Computed values

Ti2Cr2CN3 (Cmm2, no. 35) (uniaxially strained by +1.5% along [001]) was studied in HSE06, where its theoretical VBM–CBM gap equals 0.0 eV.
Within MS0, Nb5Ir4Pd (P4/mmm, no. 123) (uniaxially strained by -1% along [001]) is found to have a theoretical VBM–CBM gap of 0.0 eV.
TaPt6Pb (Amm2, no. 38) (biaxially strained by -1% in the (100) plane) was studied in HSE06, where its theoretical VBM–CBM gap equals 0.0 eV.
Within SG4, Cd3Be2Se5 (Imm2) is found to have a theoretical VBM–CBM gap of 1.1 eV.
Within LDA, VHg (P21/m) is found to have a theoretical VBM–CBM gap of 0.0 eV.
Ag2CdSnS4 (Ama2, no. 40) was studied in r²SCAN, where its theoretical VBM–CBM gap equals 0.4 eV.
Within r²SCAN, Ba3Al2O6 (I4/mmm, no. 139) is found to have a theoretical VBM–CBM gap of 1.9 eV.
Within optB88-vdW, NbW2Al (I4/mmm, no. 139) is found to have a theoretical VBM–CBM gap of 0.0 eV.